DFT results

r2SCAN+SOC predicts that a neutral silver vacancy (V_Ag) in Au2AgAl [P4/mmm, tetragonal] (32-atom cell) has a near-Fermi-level density of states (DOS, window half-width ≈ 0.4 eV) of 0.273 states/eV per atom.
DFT-PBEsol gives a neutral mercury-on-lithium antisite defect (Hg_Li) in LiHg2AlSe4 [I-4, tetragonal] (40-atom cell, from the pure elements) a defect formation enthalpy ΔHf of 2.50 eV.
MACE-MPA-0 (machine-learned potential) gives a neutral silicon vacancy (V_Si) (4-fold site) in YNi3Si3 [I4/mmm, tetragonal] (28-atom cell, from the pure elements) a defect formation enthalpy ΔHf of 2.13 eV.
r2SCAN0 gives a neutral O vacancy (4-fold site) in Ca2BiSbO6 [R3] (40-atom cell) a computed maximum bandgap in the neighbourhood of the Fermi energy of 2.043 eV and a computed occupied-unoccupied gap of 2.043 eV.
DFT-PBEsol gives ordered CdPbP0.5As1.5 [C2, monoclinic] a Hill shear modulus of 20.03 GPa, a modulus of elasticity (Hill average) of 53.11 GPa, a highest zone-center phonon frequency of the computed cell of 279.4 cm-1, a ν (Hill average) of 0.326, a longitudinal sound speed in the polycrystalline material of 3.463 km/s and a transverse wave speed cT in a polycrystalline solid of 1.760 km/s.
PET-OMat-S+D3(BJ) (machine-learned potential) predicts that a neutral selenium vacancy (V_Se) (site 4 of 6) in BaB2SiSe6 [P1, triclinic] (30-atom cell, from the pure elements) has a defect formation enthalpy ΔHf of 2.17 eV.
AM05 predicts that Sr2Pt2In [C2/c, monoclinic] (remark: doubtful: it includes the strain energy of another functional's geometry) has a formation energy of -0.79 eV atom⁻¹.
HSE06+D3(BJ) gives substitutional chlorine on the tellurium site (Cl_Te) in ordered NbSe1.5Te0.5 [P-6m2, hexagonal] (1 in 6) a near-Fermi-level density of states (DOS, window half-width ≈ 0.4 eV) of 0.628 states/eV per atom.
SevenNet-0 (machine-learned potential) gives Zr3TaPt2Ge4 [Cm, monoclinic] a Hill shear modulus of 21.46 GPa, a modulus of elasticity (Hill average) of 61.12 GPa, a highest zone-center phonon frequency of the computed cell of 263.8 cm-1, a ν (Hill average) of 0.424, a longitudinal sound speed in the polycrystalline material of 3.953 km/s and a transverse wave speed cT in a polycrystalline solid of 1.434 km/s.
DFT (LDA) gives substitutional lithium on the magnesium site (Li_Mg) in MgScRh4 [F-43m, cubic] (1 in 4) a near-Fermi-level density of states (DOS, window half-width ≈ 0.4 eV) of 0.917 states/eV per atom.
DFT-HSE06 gives the (100) surface plane of AuSnAs [C2, monoclinic] (6.7 Å film) an E_vac − EF of 4.46 eV.
DFT-PBEsol gives the (10-10) surface plane of thorium nitride fluoride (ThNF) [R-3m, rhombohedral] (3.4 Å film) an electron affinity (EA) of 3.72 eV.